Simulation summary

The complex formed by an Ag atom occupying a Cd lattice site and a P atom occupying a Te lattice site in zinc-blende CdTe (charge +2, atom: Ag with 1 P at 2.33 Å and 1 Te at 2.59 Å, part of the defect) was studied in PBEsol ΔSCF on r2SCAN geometries (remark: such values missed their lab check, which had only other elements), where its Ag 3d core-level binding energy shift relative to substitutional Ag on the Cd site in charge state -1 equals 1.26 eV.